We ran r²SCAN on a (1 0 0)-oriented ordered Sn1.5Ge2.5C surface [Imm2] (7.7 Å film) and found that its surface energy is 0.72 J/m².

We ran GGA-PBEsol on a (0 0 1)-oriented CaPd4Ge2 surface [P42/mnm] (3.9 Å film) and found that its surface energy is 1.46 J/m².